DFT results

| compound | symmetry | method | result |
|---|---|---|---|
| orthorhombic CuPdRhS$_4$ | Imma, orthorhombic | HSE06 | calculated band-gap energy 0.52 eV |
| DyPtBi | F-43m | r²SCAN | Dy 5d PDOS at E$_F$ (states/eV/Dy atom) 0.026; Pt 5d PDOS at E$_F$ (states/eV/Pt atom) 0.001; Bi 6s PDOS at E$_F$ (states/eV/Bi atom) 0.001; Bi 6p PDOS at E$_F$ (states/eV/Bi atom) 0.007 |
| tetragonal Mn$_2$PtCu | I$\bar{4}$m2, tetragonal | r²SCAN | normalized volume derivative of the magnetic moment, (V/M)(dM/dV) 0.56; bulk modulus −V(∂P/∂V) 145 GPa |
| hexagonal Y$_3$Ge$_3$Si$_2$ | P$\bar{6}$2m, hexagonal | r²SCAN | Re(ε) at 633 nm 1.8; Im(ε) at 633 nm 25 |
| Ba3PdZn | P21/m | r²SCAN | incompressibility 16 GPa |
| ScCrGe2 | Pbam | r²SCAN | volume 16.7 Å³ per atom |
| Cs2 F6 Na1 Ru1 | Fm-3m, cubic | r²SCAN | d$_{NN}$(Ru–F) 2.02 Å; d$_{NN}$(Na–F) 2.36 Å; d$_{NN}$(Cs–F) 3.10 Å |
| orthorhombic Y$_3$Ni$_2$Sn$_7$ | Cmmm, orthorhombic | r²SCAN | volume-normalised absorption cross-section of a small spherical particle in water over 400–700 nm 14 μm²/μm³; volume-normalised absorption cross-section of a small spherical particle in water over 700–1350 nm 4.1 μm²/μm³ |
| hexagonal MnPtSi | P$\bar{6}$m2, hexagonal | r²SCAN | CIELAB lightness L* 75; a* (CIELAB colour) 0.00; CIELAB b* 1; C* 1 |
| orthorhombic ScOs$_3$B$_4$ | Cmcm, orthorhombic | r²SCAN | Sc 3d PDOS at E$_F$ (states/eV/Sc atom) 0.076; Os 5d PDOS at E$_F$ (states/eV/Os atom) 0.40; B 2p PDOS at E$_F$ (states/eV/B atom) 0.052 |
| monoclinic Ca$_3$Cu$_4$Zn$_2$ | C2/m, monoclinic | r²SCAN | Ca 3d PDOS at E$_F$ (states/eV/Ca atom) 0.52; Cu 3d PDOS at E$_F$ (states/eV/Cu atom) 0.074; Zn 3d PDOS at E$_F$ (states/eV/Zn atom) 0.008 |
| monoclinic Sc$_3$Pd$_4$Ga$_2$ | C2/m, monoclinic | r²SCAN | zz component of the Ga electric-field-gradient tensor in its principal axis system 9.42 ×10²¹ V/m²; asymmetry parameter η of the Ga EFG tensor 0.07; magnitude of e²qQ/h at the Ga site 39.0 MHz; maximum gallium nuclear quadrupole resonance (NQR) frequency 19.5 MHz |
| rhombohedral Tl$_2$InGaBr$_6$ | R$\bar{3}$, rhombohedral | r2SCAN+rVV10 | n-type DOS effective mass 0.93 m₀; effective density of states for electrons at room temperature 2.3e+19 per cm³; energy of the next conduction band above the lowest one 1.84 eV; hole effective mass 1.1 m₀; valence-band density-of-states effective mass 3.4 m₀; N$_v$ at room temperature 1.6e+20 per cm³ |
| monoclinic Hf$_2$Ti$_3$TaN$_6$ | C2/m, monoclinic | r²SCAN | d$_{NN}$(Ti–N) 2.13 Å; d$_{NN}$(Hf–N) 2.21 Å; d$_{NN}$(Ta–N) 2.21 Å |
| tetragonal Cs$_2$Ac$_2$Ti$_3$O$_{10}$ | I4/mmm, tetragonal | r2SCAN + spin-orbit coupling | valence-band spin-splitting energy 0.00 meV; valence-band spin-splitting coefficient α 0.00 eV Å; CB spin splitting 0.00 meV; spin-splitting coefficient α for conduction electrons 0.00 eV Å |
| triclinic C$_{10}$H$_7$ClN$_4$ | P$\bar{1}$, triclinic | r2SCAN+rVV10 | Cl 3p orbital occupancy per atom 5.1; centre of gravity of the occupied Cl 3p states with respect to the top of the valence band -3.19 eV |
| BiTiRuO6 | P312 | r²SCAN | mean atomic spin moment of ruthenium including its induced spin density 2.89 Bohr magnetons |
| triclinic C$_{20}$H$_{34}$N$_4$O$_{18}$U$_2$ | P$\bar{1}$, triclinic | r2SCAN+rVV10 | G 7.4 GPa; modulus of elasticity 19.6 GPa; Poisson coefficient 0.32; crystal density 2.58 g/cm3; bulk modulus −V(∂P/∂V) 17.4 GPa; Ranganathan–Ostoja-Starzewski anisotropy index 2.0 |
| Ba2ZnCl6 | P21/c | r2SCAN+rVV10 | volume 27.0 Å³ per atom |
| Ti2CO | R3m | r²SCAN | heat of formation -1.90 eV atom⁻¹ |
| monoclinic La$_8$Co$_3$Rh$_2$ | C2/m, monoclinic | r²SCAN | N(E$_F$) 0.67 per eV per atom |
| tetragonal RuAuAl$_2$ | P4/mmm, tetragonal | r²SCAN | Ru 4d PDOS at E$_F$ (states/eV/Ru atom) 0.42; Au 5d PDOS at E$_F$ (states/eV/Au atom) 0.090; Al 3p PDOS at E$_F$ (states/eV/Al atom) 0.17 |
| tetragonal Sc$_2$TaAl$_9$ | P4/mmm, tetragonal | r²SCAN | N(E$_F$) 0.38 per eV per atom |
| orthorhombic KCaBr$_2$Cl | Cmcm, orthorhombic | r2SCAN+rVV10 | d$_{NN}$(Ca–Cl) 2.72 Å; d$_{NN}$(Ca–Br) 2.90 Å; d$_{NN}$(K–Cl) 3.12 Å |